Computed values

amorphous As29Ge19Si11Se41
functional: r²SCAN with HSE06's shift
remark: a learned potential made the glass; this method failed a lab check: Tauc gap, between like materials
theoretical band gap energy by the Tauc method: 1.23 eV

Sn₀.₄In₀.₂₇Zr₀.₂₆W₀.₀₇O₁.₉₃₅ glass
functional: r²SCAN with HSE06's shift
remark: a learned potential made the glass
theoretical band gap energy by the Tauc method: 3.42 eV
refractive index n at λ = 633 nm: 2.107

Ge₀.₂₁Si₀.₄₂Se₀.₃₇ glass
functional: r2SCAN
remark: a learned potential made the glass
static k value: 12.6

Ti₀.₇₁La₀.₁₈Nb₀.₁₁O₁.₉₆₅ glass
functional: r²SCAN+rVV10
remark: a learned potential made the glass
density: 4.638 g/cc
E-modulus: 117 GPa
average coordination number of the cations: 6.19
bond length averaged over all bonds: 2.089 Å
formation energy relative to the pure elements: -3.37 eV per atom

Si₀.₇₂Ta₀.₂₈O₂.₁₄ glass
functional: r2SCAN
remark: a learned potential made the glass
energy of formation (E_form): -2.916 eV per atom

Zr₀.₄₁Hf₀.₃₂La₀.₂₇O₁.₈₆₅ glass
functional: r²SCAN+rVV10
remark: a learned potential made the glass
density: 6.921 g/cc
E-modulus: 117 GPa
average coordination number of the cations: 6.59
bond length averaged over all bonds: 2.235 Å
formation energy relative to the pure elements: -3.72 eV per atom

Ge₀.₂₉Te₀.₄₆Se₀.₂₅ glass
functional: r²SCAN with HSE06's shift
remark: a learned potential made the glass
refractive index n at λ = 1550 nm: 3.426

Ge₀.₁₁As₀.₄Te₀.₄₉ glass
functional: r²SCAN with HSE06's shift
remark: a learned potential made the glass; this method failed a lab check: Tauc gap, between like materials
theoretical band gap energy by the Tauc method: 0.792 eV

amorphous Al74Hf26 oxide
functional: r²SCAN with HSE06's shift
remark: a learned potential made the glass
theoretical band gap energy by the Tauc method: 5.86 eV
refractive index n at λ = 633 nm: 1.802

B–C–H glass (15 at.% B, 39 at.% C and 46 at.% H, ρ = 2.179 g/cm³)
functional: r²SCAN with HSE06's shift
remark: a learned potential made the glass; this method failed a lab check: refractive index
refractive index n at λ = 633 nm: 2.382

amorphous Ti72Ta28 oxide
functional: r²SCAN+rVV10
remark: a learned potential made the glass
density: 5.273 g/cc
E-modulus: 108 GPa
average coordination number of the cations: 5.62
bond length averaged over all bonds: 1.947 Å
formation energy relative to the pure elements: -3.20 eV per atom

amorphous La53Nb33Ti14 oxide
functional: r²SCAN with HSE06's shift
remark: a learned potential made the glass
theoretical band gap energy by the Tauc method: 4.64 eV
refractive index n at λ = 633 nm: 2.086